Benchmark for CeNiGe3 (Cmmm)

Band gap: calculated: DFT-r2SCAN 0.00 eV | expt.: 0 eV (a metal, no gap)